r2SCAN with HSE06 band edges + a hydrogenic model with r2SCAN's band mass gives Be_{Al} in cubic AlAs (under the most favourable growth conditions for the dopant, Δμ_Be = -0.1 eV and Δμ_Al = -0.95 eV relative to the elemental phases) (remark: not checked against measurements) a formation energy with Fermi level at valence band top (charge 0) of 1.07 eV.
r2SCAN with HSE06 band edges predicts that Ru_{i} in alpha-quartz GeO2 in P3_121, no. 152 (growth conditions chosen to minimise the dopant's formation energy, Ru chemical potential 0 eV referenced to the element) (remark: a lower state may be missing; an unsure finite-size correction; not checked against measurements) has a formation energy with Fermi level at valence band top (charge +5) of -5.09 eV, a formation energy with Fermi level at valence band top (charge +4) of -4.92 eV, a formation energy with Fermi level at valence band top (charge +3) of -4.61 eV, a formation energy with Fermi level at valence band top (charge +2) of -2.31 eV and a formation energy with Fermi level in mid gap of 3.17 eV.
r2SCAN with HSE06 band edges predicts that Ba_{Zn} in ZnInGaO4 in R3m, no. 160 (under the most favourable growth conditions for the dopant, Δμ_Ba = -5.24 eV and Δμ_Zn = -2.18 eV relative to the elemental phases) (remark: not checked against measurements) has a formation energy with Fermi level at valence band top (charge +2) of 2.67 eV, a formation energy with Fermi level at valence band top (charge 0) of 2.54 eV and a formation energy with Fermi level in mid gap of 2.54 eV.
r2SCAN with HSE06 band edges + a polaron self-interaction correction predicts that In_{Nb} in ferroelectric LiNbO3 in R3c, no. 161 (under the most favourable growth conditions for the dopant, Δμ_In = -2.98 eV and Δμ_Nb = -7.72 eV relative to the elemental phases) (remark: not checked against measurements) has a formation energy with Fermi level at valence band top (charge -1) of 5.06 eV.
r2SCAN+rVV10 with HSE06 band edges + a hydrogenic model with r2SCAN's band mass gives As_{Se} in 2H-MoSe2 (under the most favourable growth conditions for the dopant, Δμ_As = -0.19 eV and Δμ_Se = -0.87 eV relative to the elemental phases) (remark: not checked against measurements) a formation energy with Fermi level at valence band top (charge 0) of 1.03 eV.
r2SCAN with HSE06 band edges predicts that interstitial W in YAG (Y3Al5O12) in Ia-3d (in the growth that favours it most, with chemical potentials relative to the elements of 0 eV for W) (remark: a lower state may be missing; not checked against measurements) has a formation energy with Fermi level at valence band top (charge +2) of 1.52 eV, a formation energy with Fermi level at valence band top (charge +1) of 6.22 eV and a formation energy with Fermi level at valence band top (charge 0) of 11.05 eV.
r2SCAN+rVV10 with HSE06 band edges gives La_{In} in zinc-blende InSb in F-43m, no. 216 (under the most favourable growth conditions for the dopant, Δμ_La = -2.61 eV and Δμ_In = 0 eV relative to the elemental phases) (remark: an unsure finite-size correction; not checked against measurements) a formation energy with Fermi level at valence band top (charge +2) of 2.43 eV, a formation energy with Fermi level at valence band top (charge 0) of 2.04 eV and a formation energy with Fermi level in mid gap of 2.04 eV.
r2SCAN with HSE06 band edges gives N_{i} in alpha-Al2O3 (growth conditions chosen to minimise the dopant's formation energy, N chemical potential -1.03 eV referenced to the element) (remark: a lower state may be missing; an unsure finite-size correction; not checked against measurements) a formation energy with Fermi level at valence band top (charge +3) of 1.31 eV.
r2SCAN with HSE06 band edges + a hydrogenic model with r2SCAN's band mass predicts that B_{As} in zinc-blende GaAs in F-43m, no. 216 (under the most favourable growth conditions for the dopant, Δμ_B = -0.09 eV and Δμ_As = -0.9 eV relative to the elemental phases) (remark: not checked against measurements) has a formation energy with Fermi level at valence band top (charge 0) of 2.73 eV and a formation energy with Fermi level at valence band top (charge -1) of 2.76 eV.
r2SCAN with HSE06 band edges predicts that interstitial Zn in β-MoSi2 in P6222 (in the growth that favours it most, with chemical potentials relative to the elements of 0 eV for Zn) (remark: an unsure finite-size correction; a lower state may be missing; not checked against measurements) has a formation energy with Fermi level at valence band top (charge +2) of 5.41 eV, a formation energy with Fermi level at valence band top (charge 0) of 6.32 eV, a formation energy with Fermi level at valence band top (charge -2) of 7.46 eV and a formation energy with Fermi level in mid gap of 5.94 eV.
r2SCAN with HSE06 band edges gives B on Si's site in beta-Si3N4 in P63/m (in the growth that favours it most, with chemical potentials relative to the elements of -1.72 eV for B and -1.6 eV for Si) (remark: not checked against measurements) a formation energy with Fermi level at valence band top (charge 0) of 3.13 eV, a formation energy with Fermi level at valence band top (charge -1) of 4.17 eV and a formation energy with Fermi level in mid gap of 1.28 eV.
r2SCAN with HSE06 band edges predicts that interstitial W in ScAl7N8 in Cm (an ordered alloy, in the growth that favours it most, with chemical potentials relative to the elements of 0 eV for W) (remark: a lower state may be missing; an unsure finite-size correction; not checked against measurements) has a formation energy with Fermi level at valence band top (charge +6) of -2.37 eV, a formation energy with Fermi level at valence band top (charge +5) of -1.75 eV, a formation energy with Fermi level at valence band top (charge +4) of -0.81 eV and a formation energy with Fermi level at valence band top (charge +3) of 0.80 eV.
r2SCAN with HSE06 band edges predicts that Bi on Ge's site in zinc-blende GeSi in F-43m (in the growth that favours it most, with chemical potentials relative to the elements of 0 eV for Bi and 0 eV for Ge) (remark: not checked against measurements) has a formation energy with Fermi level at valence band top (charge +1) of 0.99 eV, a formation energy with Fermi level at valence band top (charge -1) of 3.42 eV and a formation energy with Fermi level in mid gap of 1.54 eV.
r2SCAN with HSE06 band edges predicts that Sr on Ti's site in anatase TiO2 in I41/amd (in the growth that favours it most, with chemical potentials relative to the elements of -6.16 eV for Sr and -7.8 eV for Ti) (remark: not converged with the cell's size; not checked against measurements) has a formation energy with Fermi level at valence band top (charge 0) of 5.42 eV, a formation energy with Fermi level at valence band top (charge -2) of 8.38 eV and a formation energy with Fermi level in mid gap of 4.74 eV.
HSE gives Mo_{Al} in α-AlF3 (chemical potentials referenced to the elemental phases) (remark: a hybrid suits this metal reservoir poorly; not checked against measurements) a formation energy with Fermi level at valence band top (charge -1) of 14.82 eV.
r2SCAN+rVV10 with HSE06 band edges gives Mg_{Mo} in 2H-MoS2 (under the most favourable growth conditions for the dopant, Δμ_Mg = -3.38 eV and Δμ_Mo = -2.94 eV relative to the elemental phases) (remark: not checked against measurements) a formation energy with Fermi level at valence band top (charge 0) of 3.93 eV, a formation energy with Fermi level at valence band top (charge -1) of 4.27 eV, a formation energy with Fermi level at valence band top (charge -2) of 5.19 eV and a formation energy with Fermi level in mid gap of 3.53 eV.
r2SCAN with HSE06 band edges gives Zn_{i} in 4H-SiC (growth conditions chosen to minimise the dopant's formation energy, Zn chemical potential 0 eV referenced to the element) (remark: a lower state may be missing; not checked against measurements) a formation energy with Fermi level at valence band top (charge +2) of 3.26 eV, a formation energy with Fermi level at valence band top (charge +1) of 5.91 eV, a formation energy with Fermi level at valence band top (charge 0) of 8.46 eV and a formation energy with Fermi level in mid gap of 6.39 eV.
r2SCAN with HSE06 band edges gives Zn_{i} in wurtzite InN (with Δμ_Zn = -0.03 eV relative to the elemental phase) (remark: an unsure finite-size correction; a lower state may be missing; not checked against measurements) a formation energy with Fermi level at valence band top (charge +2) of -0.30 eV and a formation energy with Fermi level in mid gap of 0.38 eV.
r2SCAN with HSE06 band edges gives N_{i} in zinc-blende GaP in F-43m, no. 216 (growth conditions chosen to minimise the dopant's formation energy, N chemical potential -1.03 eV referenced to the element) (remark: a lower state may be missing; not checked against measurements) a formation energy with Fermi level at valence band top (charge +1) of 3.20 eV, a formation energy with Fermi level at valence band top (charge 0) of 3.52 eV, a formation energy with Fermi level at valence band top (charge -1) of 4.93 eV and a formation energy with Fermi level in mid gap of 3.52 eV.
r2SCAN with HSE06 band edges + a hydrogenic model with r2SCAN's band mass gives Zn_{Ga} in CuAu-ordered GaAlAs2 in P-4m2, no. 115 (alloy with ordered site occupancies, growth conditions best suited to forming the defect, μ_Zn − μ_Zn(elemental) = -0.22 eV, μ_Ga − μ_Ga(elemental) = -0.68 eV) (remark: not checked against measurements) a formation energy with Fermi level at valence band top (charge 0) of 0.77 eV.
r2SCAN+rVV10 with HSE06 band edges gives Co_{i} in alpha-SnO in P4/nmm, no. 129 (growth conditions chosen to minimise the dopant's formation energy, Co chemical potential 0 eV referenced to the element) (remark: an unsure finite-size correction; a lower state may be missing; not checked against measurements) a formation energy with Fermi level at valence band top (charge +1) of 2.04 eV and a formation energy with Fermi level in mid gap of 2.18 eV.
r2SCAN with HSE06 band edges predicts that H_{O} in PbZrO3 in Pbam, no. 55 (4g site, 2 × Zr + 1 × Pb at avg. 2.21 Å, most favorable growth limit for this defect, Δμ(H) = -0.71 eV, Δμ(O) = -2.49 eV vs. the elements) (remark: not checked against measurements) has a formation energy with Fermi level at valence band top (charge +1) of -0.05 eV, a formation energy with Fermi level at valence band top (charge -1) of 6.61 eV and a formation energy with Fermi level in mid gap of 1.88 eV.
r2SCAN+rVV10 with HSE06 band edges gives H_{Te} in rhombohedral Sb2Te3 (Wyckoff position 6c, coordinated by 3 Sb at an average distance of 3.00 Å, most favourable growth conditions, Δμ_H = -0.71 eV and Δμ_Te = -0.22 eV relative to the elemental phases) (remark: an unsure finite-size correction; not checked against measurements) a formation energy with Fermi level at valence band top (charge -1) of 2.38 eV.
r2SCAN with HSE06 band edges gives Ta on Zr's site in HfZrO4 in P-1 (an ordered alloy, in the growth that favours it most, with chemical potentials relative to the elements of -0.09 eV for Ta and -2.66 eV for Zr) (remark: not checked against measurements) a formation energy with Fermi level at valence band top (charge +1) of -3.87 eV, a formation energy with Fermi level at valence band top (charge 0) of 0.66 eV, a formation energy with Fermi level at valence band top (charge -1) of 5.62 eV and a formation energy with Fermi level in mid gap of -1.18 eV.